Simulation summary

GaAl3N4 (space group Pmn2_1) / r2SCAN / m_h* along c: 0.49 m_e / effective mass of holes in the a direction: 3.2 m_e / hole mass along the b-axis: 3.2 m_e
AgZn2WO6 (space group P21/c) / r2SCAN / hole mass along the b-axis: 1.8 m_e / valence-band hole effective mass at an angle of 5° to a: 7.0 m_e / hole effective mass at 5 degrees from the direction perpendicular to the ab plane: 15 m_e
C10H13ClO2 (space group P2_1) / r2SCAN+rVV10 / effective mass of holes in the a direction: 2.7 m_e / hole mass along the b-axis: 5.8 m_e
Ge(N2H6)F6·H2O (space group Pnma) / r2SCAN+rVV10 / hole mass along the b-axis: 2.7 m_e / m_h* along c: 6.4 m_e